First-principles data

HSE06-D3(BJ) on r²SCAN+rVV10 geometries gives atomic helium (one atom) on freestanding 1L 1H-WSe2 with one vacancy in the top Se sublayer (remark: r2SCAN+rVV10 missed its lab check on the few such cases measured) an adsorption energy (in its physisorption well on the upper side, negative if bound) of -0.029 eV.
RPBE gives CoSi2 [#225] (fluorite-type structure, at 2 GPa hydrostatic tension, shear on (001) along [110] with other stresses relaxed, stress and strain relative to the dilated state) (remark: not checked against measurements; in r2SCAN an instability sets in before the peak) an ideal shear strength (first peak of the true stress) of 21.9 GPa and an engineering shear strain at the peak stress of 35 %.
unimolecular rate theory on CCSD(T)//PBE0-D3(BJ) predicts that gaseous IrCl3 (10 Pa diluted in 100 Pa N2) (remark: the same calculation in ωB97M-V missed its lab check on main-group rates; the vapour is mostly oligomers, which may decompose faster; faster routes may be missing; the program warned about an electronic state; spin-orbit coupling is treated only roughly) has a log10 of an upper bound on the total one-step unimolecular decomposition rate by way of monomers in s⁻¹ (100 °C) of -25.3, a log10 of an upper bound on the total one-step unimolecular decomposition rate by way of monomers in s⁻¹ (200 °C) of -15.9, a log10 of an upper bound on the total one-step unimolecular decomposition rate by way of monomers in s⁻¹ (300 °C) of -9.9, a log10 of an upper bound on the total one-step unimolecular decomposition rate by way of monomers in s⁻¹ (400 °C) of -5.8 and a temperature at which an upper bound on the total one-step unimolecular decomposition rate by way of monomers reaches 0.01 s⁻¹ of 590 °C.
r²SCAN-D4//ωB97X-D3(BJ) gives the gas-phase ligand exchange Ir(acac)(CO)2 + AlH(CH3)2 → IrH(CO)2 + Al(acac)(CH3)2 (acac: acetylacetonate) (remark: not checked against measurements; a lower saddle may exist) a transition-state enthalpy at 298 K (relative to the separated reactants, singlet path, step 1 of 2) of -59.8 kJ/mol.